First-principles data

* Tl4In3GaSe8 in P-42m: r2SCAN hole effective mass mh* harmonically averaged over directions 0.556 m₀, formation energy referenced to the I4/mcm phases of TlInSe₂ and TlGaSe₂ 3.635 meV/atom
* ordered RbCl₀.₅I₀.₅ in P4/mmm: r2SCAN+rVV10 (remark: doubtful) hole effective mass mh* harmonically averaged over directions 0.965 m₀